At the rVV10 level, Na2ThBr3Cl3 [P31m] shows a Hill shear modulus of 6.56 GPa, a Hill-averaged Young's modulus of 17.02 GPa, a maximum zone-centre vibrational frequency of the computational cell of 256.8 cm⁻¹, a mixing enthalpy with respect to P-31m Na2ThBr6 and P-31m Na2ThCl6 of 0.663 meV atom⁻¹ and a Poisson's ratio (Voigt–Reuss–Hill average) of 0.297.
According to SevenNet-0 (machine-learned potential), K2NbRuO6 (potassium niobium ruthenium oxide) [Fm-3m] has a Hill shear modulus of 87.46 GPa, a Hill-averaged Young's modulus of 223.9 GPa, a stiffness matrix element C11 of 315.4 GPa, a stiffness matrix element C12 of 96.66 GPa, a stiffness matrix element C44 of 75.28 GPa and a Poisson's ratio (Voigt–Reuss–Hill average) of 0.280.
At the PET-OMat-S (machine-learned potential) level, ordered PbS0.4Te0.6 [C2/m] shows a Hill shear modulus of 19.74 GPa, a Hill-averaged Young's modulus of 50.86 GPa, a Poisson's ratio (Voigt–Reuss–Hill average) of 0.288, a longitudinal wave velocity of the polycrystalline aggregate of 2.930 km s⁻¹, a transverse acoustic velocity vT in polycrystalline form of 1.598 km s⁻¹ and a θD from elastic constants of 167.4 K.
At the SevenNet-l3i5 (machine-learned potential) level, the Mg-Ir-Ag compound Mg3Ir2Ag [P4/mmm] shows a Hill shear modulus of 28.37 GPa, a Hill-averaged Young's modulus of 77.69 GPa, a stiffness matrix element C11 of 126.5 GPa, a stiffness matrix element C12 of 110.4 GPa, a stiffness matrix element C13 of 86.78 GPa and a stiffness matrix element C33 of 98.98 GPa.
According to PET-MAD-S 1.6+D3(BJ) (machine-learned potential), Hg2AtBr3 [Cm] has a Hill shear modulus of 4.93 GPa, a Hill-averaged Young's modulus of 12.75 GPa, a maximum zone-centre vibrational frequency of the computational cell of 231.6 cm⁻¹, a mixing enthalpy with respect to Cmc21 HgAt2 and Cmc21 HgBr2 of 11.70 meV atom⁻¹ and a Poisson's ratio (Voigt–Reuss–Hill average) of 0.292.
At the PET-OMAD-S (machine-learned potential) level, HfNbTi2N4 (hafnium niobium titanium nitride) [I4/mmm] shows a Hill shear modulus of 139.1 GPa, a Hill-averaged Young's modulus of 357.1 GPa, a stiffness matrix element C11 of 580.1 GPa, a stiffness matrix element C12 of 130.0 GPa, a stiffness matrix element C13 of 114.5 GPa and a stiffness matrix element C33 of 601.3 GPa.
At the MACE-MPA-0 (machine-learned potential) level, the Zr-Ag-Au compound ZrAgAu4 [F-43m] shows a Hill shear modulus of 34.49 GPa, a Hill-averaged Young's modulus of 95.19 GPa, a stiffness matrix element C11 of 158.2 GPa, a stiffness matrix element C12 of 119.5 GPa, a stiffness matrix element C44 of 50.72 GPa and a Poisson's ratio (Voigt–Reuss–Hill average) of 0.380.
According to PET-OMat-S (machine-learned potential), IrGe2 [I4/mcm] has a Hill shear modulus of 51.70 GPa, a Hill-averaged Young's modulus of 139.0 GPa, a relative energy E_rel (reference: Fm-3m structure) of 70.67 meV atom⁻¹, a Poisson's ratio (Voigt–Reuss–Hill average) of 0.344, a longitudinal wave velocity of the polycrystalline aggregate of 4.366 km s⁻¹ and a transverse acoustic velocity vT in polycrystalline form of 2.128 km s⁻¹.
At the SevenNet-l3i5 (machine-learned potential) level, BeMgCd2Te4 (beryllium magnesium cadmium telluride) [P-42m] shows a Hill shear modulus of 14.70 GPa, a Hill-averaged Young's modulus of 39.21 GPa, a maximum zone-centre vibrational frequency of the computational cell of 338.5 cm⁻¹, a mixing enthalpy with respect to P-43m BeCd3Te4 and P-43m BeMg3Te4 of 0.819 meV atom⁻¹, a Poisson's ratio (Voigt–Reuss–Hill average) of 0.333 and a longitudinal wave velocity of the polycrystalline aggregate of 3.455 km s⁻¹.
According to MACE-MPA-0 (machine-learned potential), Sr2N2Cl [C2/c] has a Hill shear modulus of 21.87 GPa, a Hill-averaged Young's modulus of 56.21 GPa, a Poisson's ratio (Voigt–Reuss–Hill average) of 0.285, a longitudinal wave velocity of the polycrystalline aggregate of 4.363 km s⁻¹, a transverse acoustic velocity vT in polycrystalline form of 2.393 km s⁻¹ and a θD from elastic constants of 289.0 K.
At the PBEsol level, Hg3SSe2 [Cc] shows a Hill shear modulus of 14.68 GPa, a Hill-averaged Young's modulus of 40.40 GPa, a Poisson's ratio (Voigt–Reuss–Hill average) of 0.376, a longitudinal wave velocity of the polycrystalline aggregate of 3.050 km s⁻¹, a transverse acoustic velocity vT in polycrystalline form of 1.360 km s⁻¹ and a θD from elastic constants of 151.2 K.
At the PET-OMAD-S (machine-learned potential) level, BaSb (barium antimonide) [C2/m] shows a Hill shear modulus of 14.78 GPa, a Hill-averaged Young's modulus of 37.99 GPa, a Poisson's ratio (Voigt–Reuss–Hill average) of 0.285, a longitudinal wave velocity of the polycrystalline aggregate of 2.959 km s⁻¹, a transverse acoustic velocity vT in polycrystalline form of 1.622 km s⁻¹ and a θD from elastic constants of 159.7 K.